## MnFe3N4 (No. 215)
r2SCAN results
largest site-resolved magnetic moment: 3.14 μB
saturation magnetisation μ_0M_s: 0.10 T
magnitude of the spin polarization at the Fermi level: 62 %
E(lowest non-FM order) − E(FM): -241 meV per magnetic atom

## HfFeAl (P-62m)
r2SCAN results
largest site-resolved magnetic moment: 1.97 μB
saturation magnetisation μ_0M_s: 0.07 T
magnitude of the spin polarization at the Fermi level: 5 %

## Ni5O8 (R-3m)
r2SCAN+U+rVV10 results
largest site-resolved magnetic moment: 1.67 μB
saturation magnetisation μ_0M_s: 0.00 T
E(lowest non-FM order) − E(FM): -111 meV per magnetic atom

## GdCuHg6Zn8Se8S8 (Cm)
r2SCAN+rVV10 results
remark: the magnetic order is undecided
largest site-resolved magnetic moment: 6.96 μB
saturation magnetisation μ_0M_s: 0.11 T
E(lowest non-FM order) − E(FM): 0.0 meV per magnetic atom

## YCo14Ni6Al2B6 (No. 160)
r2SCAN results
largest site-resolved magnetic moment: 1.62 μB
saturation magnetisation μ_0M_s: 0.85 T
magnitude of the spin polarization at the Fermi level: 39 %
E(lowest non-FM order) − E(FM): 20 meV per magnetic atom

## Th2Fe2Cl (No. 194)
r2SCAN results
remark: the magnetic order is undecided
largest site-resolved magnetic moment: 2.21 μB
saturation magnetisation μ_0M_s: 0.00 T
magnitude of the spin polarization at the Fermi level: 0.00 %
E(lowest non-FM order) − E(FM): -1 meV per magnetic atom

## CaFe2Ni3 (No. 191)
PBEsol results
largest site-resolved magnetic moment: 2.65 μB
saturation magnetisation μ_0M_s: 0.99 T
magnitude of the spin polarization at the Fermi level: 53 %
E(lowest non-FM order) − E(FM): 42 meV per magnetic atom

## Ni9Pt (No. 123)
r2SCAN results
largest site-resolved magnetic moment: 0.87 μB
saturation magnetisation μ_0M_s: 0.74 T
magnitude of the spin polarization at the Fermi level: 76 %
E(lowest non-FM order) − E(FM): 5 meV per magnetic atom